DFT results

crystal; space group; functional; mixing enthalpy with respect to P-4 Ag3Hg2In3Te8 and P-4 Ag3Hg2In3Se8 [meV/atom]
Ag3Hg2In3Te2Se6; P1, #1; r2SCAN; 8.022